Simulation summary

[HSEsol] Au2 Mg4 Pd1 (R-3m, #166), (0001) surface, 21.9 Å thick: calculated energy band gap = 0.00 eV
[r2SCAN] Ta1 Ti2 (P6/mmm, #191): volume = 17.4 Å3/atom
[r²SCAN+D4] NaHgF3 (R3c), neutral Na-on-Hg antisite, 40-atom cell, from the pure elements: formation enthalpy = -1.46 eV
[HSE06] Pd1 Pt5 (P4/mmm, #123), neutral point defect B_i, calculated in a cell of 24 atoms: mean density of states in a window of roughly ±0.4 eV centred on EF = 1.088 states/eV per atom
[r2SCAN] Ag9 In2 Zn1 (P4/mmm, #123), point defect Au_In, sublattice concentration 1/4: mean density of states in a window of roughly ±0.4 eV centred on EF = 0.274 states/eV per atom
[r2SCAN] Cl1 O2 Sb1 Sr1 (P21/m, #11), (010) surface, 6.2 Å thick: IP = 5.48 eV
[r²SCAN+SOC] Cu6 Pt1 (R-3m, #166), point defect Au_Pt, sublattice concentration 1/4 (remark: doubtful: it includes the strain energy of another functional's geometry): substitutional energy = 0.44 eV
[r²SCAN+SOC] Ti2PdAl8 (P4/mmm), Hf substituting for Ti, 1 in 8: substitutional energy = 0.00 eV
[PBEsol] Mo1 Ni1 Ti4 (P4/mmm, #123), neutral point defect V_Ni, calculated in a cell of 24 atoms: mean density of states in a window of roughly ±0.4 eV centred on EF = 1.440 states/eV per atom
[PBEsol] ordered Cd0.8Zn0.2Te (Cm, #8), point defect Bi_Te (site 3 of 5), sublattice concentration 1/15: calculated widest DOS gap near the Fermi level EF = 0.441 eV, calculated energy gap between occupied and unoccupied states = 0.000 eV [expt.: Cd0.8Zn0.2Te (alloy, F-43m): optical gap = 1.57 eV (300 K, transmission cut-on energy, optical transmission)]
[HISS] K1 Na1 Rb1 Sb1 (F-43m, #216), (110) surface, 5.8 Å thick: calculated lowest direct band-gap energy E_dir = 0.610 eV
[SOGGA] ZnIr2Sn2 (P-3m1), (10-11) surface, 12.4 Å film: mean density of states in a window of roughly ±0.2 eV centred on EF = 0.439 states/eV per atom
[TASK] RaSrBr4 (R-3m), neutral Br vacancy (10-fold site), 24-atom cell: total spin moment ms of the cell = 0.997 Bohr magnetons, largest single-site spin moment (m_max) = 0.049 Bohr magnetons
[r2SCAN] As3 Ga1 La2 Pd4 (P-4m2, #115), neutral point defect As_Pd (site 2 of 3), calculated in a cell of 30 atoms: mean density of states in a window of roughly ±0.4 eV centred on EF = 0.412 states/eV per atom
[r2SCAN] lithium iodate (P3, #143), point defect Cd_Li, sublattice concentration 1/6: lattice parameter a = 5.520 angstrom, unit-cell edge length c = 5.301 angstrom, average of the 6 shortest interatomic distances from the doping site = 2.298 angstrom, lattice volume change on a per-atom basis = 6.282 %
[EAM (force field)] Ti4Co5Cu (P4/mmm) (remark: doubtful: it relaxed to a cell whose proportions differ from the given one's by over 8%): lowest q = 0 optical phonon frequency ν_opt (minus sign if imaginary) = 78.81 1/cm
[r2SCAN] Ga1 In2 Se1 Te2 (C2, #5): lattice parameter a = 7.381 angstrom, b lattice parameter = 12.66 angstrom, unit-cell edge length c = 4.256 angstrom
[HISS] In1 Pt4 Sr2 Zn3 (P-4m2, #115), neutral point defect In_Sr, calculated in a cell of 30 atoms: mean density of states in a window of roughly ±0.4 eV centred on EF = 0.274 states/eV per atom
[HSE06] Au2 Ca1 In1 (P63/mmc, #194), point defect Zn_In, sublattice concentration 1/8: mean density of states in a window of roughly ±0.4 eV centred on EF = 0.327 states/eV per atom
[HSE06] V2Mo5 (C2/m), (001) surface, 6.8 Å film: calculated energy band gap = 0.00 eV
[MACE-MPA-0 (machine-learned potential)] Bi1 Hf2 Pt9 (P4/mmm, #123), neutral point defect V_Pt (site 3 of 4), relative to the pure elements, supercell of 24 atoms: formation enthalpy = 1.98 eV
[MACE-MPA-0 (machine-learned potential)] Fe1 Ga1 Mn1 Mo1 (F-43m, #216), (110) surface, 8.2 Å thick: γ_surf = 1.96 J/m²
[OFR2] Sc2PBi (P63/mmc), As substituting for Bi, 1 in 8: mean density of states in a window of roughly ±0.4 eV centred on EF = 0.400 states/eV per atom
[rev-vdW-DF2] Mg3 Pt1 Si2 Y3 (P-62m, #189), neutral point defect Pt_Mg, calculated in a cell of 27 atoms: mean density of states in a window of roughly ±0.4 eV centred on EF = 0.438 states/eV per atom
[r2SCAN] As1 Cd1 Cs1 (P4/nmm, #129): ΔHf = -0.55 eV/atom
[r2SCAN] BaPdSbO6 (P312), neutral O vacancy, 27-atom cell, from the pure elements: formation enthalpy = 0.50 eV
[r²SCAN+SOC] Cu1 Ru3 Ti4 (Pmmm, #47), point defect Ta_Ti (next to 4 Cu and 4 Ru), sublattice concentration 1/16 (remark: doubtful: it includes the strain energy of another functional's geometry): substitutional energy = 0.49 eV
[r2SCAN] Sc3Rh4Zn (R-3m): lattice parameter a = 4.459 angstrom, unit-cell edge length c = 21.78 angstrom, crystallographic density Dx = 8.130 g/cm³, nearest-neighbor distance averaged over all atoms = 2.661 angstrom, shortest interatomic distance = 2.618 angstrom
[r2SCAN] CsCl-type ruthenium monosilicide, point defect In_Si, sublattice concentration 1/16: mean density of states in a window of roughly ±0.4 eV centred on EF = 0.137 states/eV per atom
[r²SCAN+SOC] ZrNbRu2 (P4/mmm), neutral Nb-on-Ru antisite, 32-atom cell, from the pure elements (remark: doubtful: it includes the strain energy of another functional's geometry): formation enthalpy = 0.01 eV
[optPBE-vdW] Al7 Cu2 Ni1 Pt2 (Cm, #8), neutral point defect V_Cu (next to 5 Al and 3 Ni), relative to the pure elements, supercell of 36 atoms (remark: doubtful: it includes the strain energy of another functional's geometry): formation enthalpy = 0.20 eV
[HISS] Ba1 Mn1 N3, thin film exposing the (100) face, ~8 Å thick, indexed on the ordered crystal's axes, outermost Mn replaced by Tc: work function φ = 3.76 eV